Simulation summary

Calculations on WO3 (P4/nmm) with N12-SX yield a theoretical bandgap of 1.99 eV. In experiments on WO3 (phase not stated), the band gap is 2.8 eV (orthorhombic).
With r²SCAN, we obtain for Co$_{2}$GaHf$_{2}$Pt$_{2}$Zn (P$\bar{4}$m2) (uniaxial strain ∥ [110]: +0.75%) a net magnetization of 0.38 μB/atom.